Formula & Space group & Method & Result \\
\hline
rhodium silver antimonide Rh$_{3}$Ag$_{3}$Sb$_{2}$ & P4mm, #99 & MACE-MPA-0 (machine-learned potential) & single-crystal elastic constant C44 32.59 GPa \\
mercury zinc selenide Hg$_{4}$ZnSe$_{5}$ & I$\bar{4}$m2, #119 & Stillinger-Weber (force field) & single-crystal elastic constant C44 22.68 GPa \\
Ba$_{6}$SnSiO$_{10}$ & I$\bar{4}$2m, #121 & rigid-ion Morse (force field) & single-crystal elastic constant C44 40.97 GPa \\
intermetallic LiIrIn$_{2}$ & Fm$\bar{3}$m, #225 & DFT-PBEsol & single-crystal elastic constant C44 77.20 GPa; ν$_{VRH}$ 0.336; polycrystalline longitudinal elastic wave velocity v$_{l}$ 4.085 km/s; polycrystalline transverse sound velocity 2.030 km/s; θ$_{D}$ from the mean sound velocity 265.2 K \\